First-principles data

Q: What does HSE give for Te substituting for Sb in In4N2PSb [Amm2] (1 in 4)?
A: The substitution energy is -0.78 eV.